{"formula": "the gas-phase dissociation Si(iPr)Cl2⁻ → SiCl2⁻ + iPr", "xc": "ωB97M-V//ωB97X-D3(BJ)", "remark": "not checked against measurements", "energy change on dissociation at 0 K [eV]": 2.87}
{"formula": "the gas-phase dissociation SbCl2(SH)⁺ → SbCl2⁺ + SH", "xc": "ωB97M-V//ωB97X-D3(BJ)", "remark": "not checked against measurements", "energy change on dissociation at 0 K [eV]": 1.27}
{"formula": "gas-phase dissociation Ta(CH2Ph)Cl4⁻ → TaCl4 + CH2Ph⁻", "xc": "ωB97M-V//ωB97X-D3(BJ)", "remark": "not checked against measurements", "energy change on dissociation at 0 K [eV]": 3.48}
{"formula": "gas-phase fragmentation of SO2Br2⁺ to O⁺ and neutral SOBr2", "xc": "ωB97M-V//ωB97X-D3(BJ)", "remark": "not checked against measurements", "energy change on dissociation at 0 K [eV]": 6.72}
{"formula": "gas-phase dissociation MgH(OEt)⁺ → Mg(OEt)⁺ + H", "xc": "ωB97M-V//ωB97X-D3(BJ)", "remark": "not checked against measurements", "energy change on dissociation at 0 K [eV]": 1.36}
{"formula": "the gas-phase dissociation Mo(CO)2⁺ → Mo(CO)⁺ + CO", "xc": "ωB97M-V//ωB97X-D3(BJ)", "remark": "not checked against measurements", "energy change on dissociation at 0 K [eV]": 1.10}
{"formula": "the gas-phase dissociation AlHFCl⁺ → AlHCl + F⁺", "xc": "ωB97M-V//ωB97X-D3(BJ)", "remark": "not checked against measurements", "energy change on dissociation at 0 K [eV]": 12.71}
{"formula": "CoO⁺ + I dissociation channel of the isolated, rearranged CoOI⁺ ion", "xc": "ωB97M-V//ωB97X-D3(BJ)", "remark": "not checked against measurements; unsure, as CCSD(T) disagrees", "energy change on dissociation at 0 K [eV]": 2.11}
{"formula": "bond cleavage in gaseous SiH2Br⁻ yielding SiH2⁻ and a neutral Br atom", "xc": "ωB97M-V//ωB97X-D3(BJ)", "remark": "not checked against measurements", "energy change on dissociation at 0 K [eV]": 3.94}
{"formula": "the gas-phase dissociation AlMe(NHMe)⁻ → AlMe + NHMe⁻", "xc": "ωB97M-V//ωB97X-D3(BJ)", "remark": "not checked against measurements", "energy change on dissociation at 0 K [eV]": 3.16}
{"formula": "gas-phase dissociation NMe3⁺ → NMe2 + CH3⁺", "case": "parent molecule: trimethylamine", "xc": "ωB97M-V//ωB97X-D3(BJ)", "remark": "not checked against measurements", "energy change on dissociation at 0 K [eV]": 5.29}
{"formula": "gas-phase fragmentation of SnFCl2⁺ to Cl⁺ and neutral SnFCl", "xc": "ωB97M-V//ωB97X-D3(BJ)", "remark": "not checked against measurements", "energy change on dissociation at 0 K [eV]": 5.66}
{"formula": "gas-phase fragmentation of the rearranged CrH2⁺ cation to H⁺ and neutral CrH", "xc": "ωB97M-V//ωB97X-D3(BJ)", "remark": "not checked against measurements", "energy change on dissociation at 0 K [eV]": 9.19}
{"formula": "InFBr2⁺ → InBr2⁺ + F (gas phase)", "xc": "ωB97M-V//ωB97X-D3(BJ)", "remark": "not checked against measurements", "energy change on dissociation at 0 K [eV]": 1.65}
{"formula": "anion fragmentation (Zr(NH2)3⁻ → Zr(NH2)2 + NH2⁻, gas phase)", "xc": "ωB97M-V//ωB97X-D3(BJ)", "remark": "not checked against measurements; a ground state's spin is unsure; spin-contaminated", "energy change on dissociation at 0 K [eV]": 3.90}
{"formula": "gas-phase dissociation SnEt2Cl⁺ → SnEt2 + Cl⁺", "xc": "ωB97M-V//ωB97X-D3(BJ)", "remark": "not checked against measurements", "energy change on dissociation at 0 K [eV]": 9.32}
{"formula": "bond cleavage in gaseous TeO2Cl2⁻ yielding TeO2Cl⁻ and a neutral Cl atom", "xc": "ωB97M-V//ωB97X-D3(BJ)", "remark": "not checked against measurements", "energy change on dissociation at 0 K [eV]": 1.27}
{"formula": "gas-phase dissociation Hf(MeCp)(NMe2)⁻ → Hf(NMe2) + MeCp⁻", "xc": "ωB97M-V//ωB97X-D3(BJ)", "remark": "not checked against measurements", "energy change on dissociation at 0 K [eV]": 2.79}
{"formula": "removal of a neutral NH2 fragment from Si(NH2)3⁺ in vacuum to leave Si(NH2)2⁺", "xc": "ωB97M-V//ωB97X-D3(BJ)", "remark": "not checked against measurements", "energy change on dissociation at 0 K [eV]": 5.33}
{"formula": "the gas-phase dissociation InMePh⁻ → InPh + CH3⁻", "xc": "ωB97M-V//ωB97X-D3(BJ)", "remark": "not checked against measurements", "energy change on dissociation at 0 K [eV]": 2.58}
{"formula": "anion dissociation (HfOCl2⁻ → HfCl2 + O⁻, gas phase)", "xc": "ωB97M-V//ωB97X-D3(BJ)", "remark": "not checked against measurements", "energy change on dissociation at 0 K [eV]": 7.69}
{"formula": "gas-phase dissociation CuCp(N2)⁺ → Cu(N2) + Cp⁺", "xc": "ωB97M-V//ωB97X-D3(BJ)", "remark": "not checked against measurements; a structure keeps a stray imaginary mode; a ligand is only loosely held, with no true bond", "energy change on dissociation at 0 K [eV]": 4.11}
{"formula": "bond cleavage in gaseous RuClBr2⁻ yielding RuClBr⁻ and a neutral Br atom", "xc": "ωB97M-V//ωB97X-D3(BJ)", "remark": "not checked against measurements", "energy change on dissociation at 0 K [eV]": 2.84}
{"formula": "the gas-phase dissociation YCl3(C2H4)⁺ (in loosely held pieces) → YCl2(C2H4)⁺ + Cl", "xc": "ωB97M-V//ωB97X-D3(BJ)", "remark": "not checked against measurements; DFT may falsely share the charge between the ion's pieces", "energy change on dissociation at 0 K [eV]": 1.39}